1. fluorine-passivated β-Ga₂O₃(010) with 11.6 fluorine atoms per nm², ligand transfer F* + SiHCl(CH3)2 → H* + SiFCl(CH3)2, which hands H to a top Ga atom (originally bonded to 3 F and 2 O), 1.37 nm² cell: ωB97M-V//r2SCAN+rVV10 (remark: not checked against measurements; the surface is metastable, as it has a lower form) E(most strongly bound state found) − E(separated reactants) -1.72 eV, reaction energy from the most stable bound state found to the separated products 1.15 eV
2. Al₂O₃ on the cation-terminated In₀.₅Ga₀.₅As(001) surface, Al atom (bonded to 5 O at 1.83 to 1.95 Å and 1 F at 2.10 Å; bonded to the added F; 2.3 Å into the amorphous Al2O3 from the interface) at a Ga dangling bond (backed by two As and one O) with added F (charge 0; at the interface) in a stack: r2SCAN ΔSCF on HSE06 geometries (remark: atoms' shifts narrowly missed their lab check; one small model of the interface; the alloy is an ordered stand-in; the frozen core made Al's shifts 12% off in test molecules) XPS binding-energy shift of Al 2p from the same atom's defect-free value 0.03 eV